Simulation summary

Compound, Space group, System, Method, Result, experiment
Ga2AlP2As, P3m1, +1% uniaxial strain along [1-100], GW (G0W0@PBE), calculated smallest direct gap 2.255 eV, -
SrHfO3, Pm-3m, on the lattice of SrTiO3, GW (G0W0@LDA), calculated band gap 6.05 eV, "unstrained SrHfO3 (cubic perovskite, Pm-3m): band gap 6.1 eV"
anatase (TiO2), -, +2.4% uniaxial strain along [001], rev-vdW-DF2, lowest optical phonon at the zone centre (negative if imaginary) 135.3 cm⁻¹, -
SrAl2HfO6, R32, -, SCAN, mean electron mass 0.69 m_e, -